Simulation summary

At the GGA-PBEsol level, orthorhombic IrTa (space group Pmma) (remark: not checked against measurements; the phonons aren't converged; the lattice has imaginary phonons at 295 K in one or more functionals) shows an electron-phonon coupling constant λ of 0.764, a transport electron-phonon coupling constant λ_tr (along a) of 0.842, a transport electron-phonon coupling constant λ_tr (along b) of 0.993, a transport electron-phonon coupling constant λ_tr (along c) of 0.672 and a logarithmic average phonon energy ω_log of 10.7 meV.